Simulation summary

[DD-r²SCANH with spin-orbit coupling] SrBeSi2N4 [P-62c]: Eg^dir − Eg (DD-r2SCANH) = 0.00 eV
[VASP (PBEsol with hybrid band edges)] CdTe with 42% MgTe, doped with 10^20.2 cm⁻³ As, grown at 1000 °C with anion share 0.25: log₁₀ of the free-hole density nh in cm⁻³ = 14.67, log10 of the compensating charge density in cm⁻³ = 20.16, μ − μ_sat = 0.503 eV
[VASP (PBE-TS)] GeF2Cl2 system: E_lattice = 43.4 kJ mol⁻¹, molar specific volume = 73.4 cm³/mol, volumetric mass density = 2.47 g/cc
[HSE] NbMoO5Cl [P21/m]: calculated direct band gap = 2.99 eV
[r²SCAN+rVV10] Hg2AsCl2 [C2/m]: magnetization M = 0.0 μ_B/atom
[rev-vdW-DF2] TlSc2PS2 [P-3m1]: formation enthalpy = -1.5 eV atom⁻¹
[GGA-PBEsol] CN/F/P-terminated 3C-SiC(111) (C face, θ = 1/3 each, ε = −1.8%): grafting energy (ΔE_graft) = 0.630 eV per site
[VASP (PBEsol with hybrid band edges)] crystal of silicon grown at 1200 °C with gallium impurities at a density of 10^19.42 cm⁻³: log₁₀ of the free-hole density nh in cm⁻³ = 19.42, log10 of the compensating charge density in cm⁻³ = 14.44, common logarithm of the solubility per cubic centimeter = 20.04, μ − μ_sat = -0.322 eV
[r²SCAN] r-TiAl2: magnetization M = 0.0 μ_B/atom
[our DFT code (PBEsol)] Si: the Si(001) surface with 3 N and 2 H added, structure c9813e: energy difference ΔE with respect to the starting configuration = -0.45 eV
[r²SCAN+rVV10] CaThIr [P21/m]: calculated electronic band gap = 0.0 eV
[r²SCAN] Sc3IrGa3Si2 [P-62m], interstitial hydrogen atom (H_{i}): binding energy (BE) of one additional H atom = -0.68 eV, change in cell volume induced by one extra hydrogen atom = 2.2 Å^3, change in total magnetization of the cell upon insertion of one H atom = 0.00 μB